DFT results

crystal, symmetry, system, method, remark, result, measured
ordered SnS0.5Se0.5, -, atomically thin sheet, PBE, -, lowest optical phonon frequency at Γ (imaginary shown as negative) 52.28 cm⁻¹, -
NiPtAsI, P3m1, at 2 GPa, PBE, -, volume per atom 19.6 A^3/atom, -
TiCo2Al2, I4/mmm, -, EAM (force field), -, lowest optical phonon frequency at Γ (imaginary shown as negative) 105.8 cm⁻¹, -
Li4CaMgSi2, R3m, (0001) in-plane biaxial strain of -1%, r2SCAN, -, N(E) within ~0.2 eV of E_F 0.127 states/eV per atom, -
Al4AsN3, P-43m, -, PBEsol, -, lowest optical phonon frequency at Γ (imaginary shown as negative) 190.5 cm⁻¹, -
LaIn3, Pm-3m, -, LDA, -, N(E) within ~0.2 eV of E_F 0.523 states/eV per atom, -
bcc indium, -, -, AM05, -, N(E) within ~0.2 eV of E_F 0.448 states/eV per atom; mean Fermi velocity ⟨v_F⟩ 15.31 10⁵ m/s; stiffness matrix element C11 41.82 GPa; stiffness matrix element C12 43.17 GPa; stiffness matrix element C44 12.32 GPa, -
ScTiInC, P-6m2, -, PET-OMat-S (machine-learned potential), without LO-TO splitting, highest-frequency Γ mode without LO–TO splitting 524 cm⁻¹, -
WHfS4, -, "atomically thin sheet, lattice fixed to that of WMoS4", PW91, -, vacuum work function 6.00 eV, -
GaInO3, P63/mmc, lattice fixed to that of ScInO3, GW (G₀W₀@PBEsol), -, calculated energy band gap 1.46 eV, "unstrained GaInO3 (β-Ga2O3 type, C2/m): band gap 3.3 eV (approximate)"
BaLaC12, P4/mmm, -, rev-vdW-DF2, -, volume per atom 14.9 A^3/atom, -
KAgB2H8, P3m1, -, PET-MAD-S 1.6 (machine-learned potential), -, formation enthalpy -0.07 eV per atom, -
Ce2ZrO6, Immm, "+1.5% biaxial strain parallel to (100), zero out-of-plane strain", PBE, -, total energy per atom referenced to zero strain 6.873 meV per atom; half-trace of the in-plane stress tensor (compression negative) 6.060 GPa, -
BaCoAgIn2, I4mm, -, SevenNet-0 (machine-learned potential), -, lowest optical phonon frequency at Γ (imaginary shown as negative) 52.79 cm⁻¹, -
marcasite iron disulfide, -, [001] axis strained uniaxially by -0.8%, LDA, -, lowest optical phonon frequency at Γ (imaginary shown as negative) 213.6 cm⁻¹, -
Ti4CN3, Cmmm, "+1.6% biaxial strain parallel to (010), zero out-of-plane strain", PET-OMat-S (machine-learned potential), -, total energy per atom referenced to zero strain 9.490 meV per atom; half-trace of the in-plane stress tensor (compression negative) 9.303 GPa, -